The intrinsic-type stacking fault on the (111) plane of Pd [Fm-3m] (ε⊥ = +3% (tension positive), energies as enthalpies at the resulting constant normal stress) was studied in r²SCAN (remark: rough), where its expansion normal to the fault plane equals 0.05 angstrom.
The (111) coherent twin boundary in Ga1 Sb1 [F-43m] (rotational twin, εzz = +3% (z normal to the twin plane), with the work term at that fixed stress included) was studied in r²SCAN, where its expansion normal to the fault plane equals 0.005 angstrom and its potential energy offset for electrons across the fault, cation-face side minus anion-face side equals -0.011 eV.
The inclusion of four hexagonally stacked layers on (111) in BeSe [F-43m] (both faces together) was studied in r²SCAN, where its expansion normal to the fault plane equals 0.072 angstrom and its potential energy offset for electrons across the fault, cation-face side minus anion-face side equals -0.022 eV.
Within r²SCAN, the coherent twin boundary on (111) in ZnS [F-43m] (a rotation twin, under 2% compressive biaxial strain in the plane) is found to have an expansion normal to the fault plane of 0.008 angstrom and a potential energy offset for electrons across the fault, cation-face side minus anion-face side of 0.001 eV.
The I1-type BSF on (0001) in Os [P63/mmc] (2% biaxial compressive strain in the plane) was studied in r²SCAN (remark: rough), where its expansion normal to the fault plane equals 0.03 angstrom.
Within r²SCAN, the shifted antiphase boundary on (110) in InSb [F-43m] (after sliding sideways from the ideal structure) is found to have an expansion normal to the fault plane of 0.427 angstrom.
The intrinsic stacking fault on (111) in GaP [F-43m] (with 10×10²⁰ free electrons per cm³) was studied in r²SCAN, where its expansion normal to the fault plane equals 0.016 angstrom.
Within r²SCAN, the anti-phase boundary on the (112) plane in Cu1 Pd1 [Pm-3m] (one half-crystal displaced by 1/2[11-1] relative to the other) (remark: rough) is found to have an expansion normal to the fault plane of 0.01 angstrom.
The I2 stacking fault on (0001) in ZnO [P63mc] was studied in r²SCAN, where its expansion normal to the fault plane equals 0.025 angstrom and its potential energy offset for electrons across the fault, cation-face side minus anion-face side equals -0.168 eV.
the (111) ISF in fcc Al0.917Si0.083 solid solution with random site occupancy (no segregation) was studied in r²SCAN (remark: rough), where its fault-normal expansion equals 0.10 angstrom.
The (0001) I2 intrinsic stacking fault in Cd1 S1 [P63mc] (2% biaxial tensile strain in the plane) was studied in r²SCAN, where its expansion normal to the fault plane equals 0.024 angstrom and its potential energy offset for electrons across the fault, cation-face side minus anion-face side equals -0.128 eV.
Within r²SCAN, the (111) coherent twin boundary in Ag [Fm-3m] (ε⊥ = +3% (tension positive), energies as enthalpies at the resulting constant normal stress) (remark: rough) is found to have an expansion normal to the fault plane of 0.01 angstrom.
Within r²SCAN, the extrinsic stacking fault on (111) in GaN [F-43m] is found to have an expansion normal to the fault plane of -0.01 angstrom and a potential energy offset for electrons across the fault, cation-face side minus anion-face side of 0.178 eV.
Within r²SCAN, the halfway point of the 1/2[1-11](110) slip path in a random bcc Mo0.75Ti0.25 alloy (no segregation) (remark: rough) is found to have a fault-normal expansion of 0.19 angstrom.
Within r²SCAN, the extrinsic stacking fault on (0001) in Cd [P63/mmc] (remark: rough) is found to have an expansion normal to the fault plane of 0.15 angstrom.
Within r²SCAN, the (0001) 1SSF(4,2) in C1 Si1 [P63mc] (6H polytype, Zhdanov notation read towards the Si face, free-electron concentration n = 2×10²⁰ cm⁻³) is found to have an expansion normal to the fault plane of -0.001 angstrom.
The inversion domain boundary of the type IDB* on (11-20) in InAs [P63mc] was studied in r²SCAN, where its expansion normal to the fault plane equals 0.111 angstrom.
The antiphase boundary on (110) in RuGa [Pm-3m] (with a shift of 1/2[1-11], after sliding sideways from the ideal structure) was studied in r²SCAN (remark: rough), where its expansion normal to the fault plane equals 0.15 angstrom.
Within r²SCAN, the intrinsic stacking fault on (111) in a random zinc-blende Cd0.5Zn0.5Te alloy (without segregation) is found to have a fault-normal expansion of 0.023 angstrom.
the intrinsic stacking fault on (111) in a random fcc Ir0.75Pt0.25 alloy (without segregation) was studied in r²SCAN (remark: rough), where its fault-normal expansion equals 0.02 angstrom.
Within r²SCAN, the generalized stacking fault at half the 1/6[11-2] slip vector on (111) in Ir [Fm-3m] (using a short periodic cell) (remark: rough) is found to have an expansion normal to the fault plane of 0.07 angstrom.
the (111) generalized stacking fault at the midpoint of the 1/6[11-2] shear in an fcc Ag0.75Mg0.25 random solid solution (no segregation) was studied in r²SCAN (remark: rough), where its fault-normal expansion equals 0.07 angstrom.
Within r²SCAN, the (111) coherent twin boundary in Ga1 Ni3 [Pm-3m] (remark: rough) is found to have an expansion normal to the fault plane of -0.02 angstrom.
Within r²SCAN, the intrinsic stacking fault on (111) in a random zinc-blende GaAs0.25P0.75 alloy (without segregation) is found to have a fault-normal expansion of 0.033 angstrom.
Within r²SCAN, the I2 stacking fault on (0001) in InN [P63mc] (under 3% tensile strain along the plane's normal, counting the work against that constant stress) is found to have an expansion normal to the fault plane of 0.029 angstrom and a potential energy offset for electrons across the fault, cation-face side minus anion-face side of -0.137 eV.
The (111) coherent twin boundary in Ge [Fd-3m] (free-hole density of 2×10²⁰ /cm³) was studied in r²SCAN, where its expansion normal to the fault plane equals 0.026 angstrom.
The (112) coherent twin boundary in W [Im-3m] (2% biaxial tensile strain in the plane) was studied in r²SCAN (remark: rough), where its expansion normal to the fault plane equals 0.09 angstrom.
Within r²SCAN, the coherent twin boundary on (111) in AlSb [F-43m] (a rotation twin, under 2% tensile biaxial strain in the plane) is found to have an expansion normal to the fault plane of 0.021 angstrom and a potential energy offset for electrons across the fault, cation-face side minus anion-face side of 0.008 eV.
The antiphase boundary on (110) in BN [F-43m] (after sliding sideways from the ideal structure, under 2% compressive biaxial strain in the plane) was studied in r²SCAN, where its expansion normal to the fault plane equals 0.07 angstrom.
The anti-phase boundary on the (112) plane in Ru1 Si1 [Pm-3m] (1/2[11-1] translation, with the structure then moved off ideal parallel to the fault plane) was studied in r²SCAN (remark: rough), where its expansion normal to the fault plane equals 0.29 angstrom.
Within r²SCAN, an intrinsic fault in the stacking of the (111) planes of a random zincblende Al0.75In0.25As alloy (no segregation) is found to have a fault-normal expansion of 0.024 angstrom.
Within r²SCAN, the intrinsic stacking fault on (111) in a random zinc-blende CdTe0.667Se0.333 alloy (without segregation) is found to have a fault-normal expansion of 0.011 angstrom.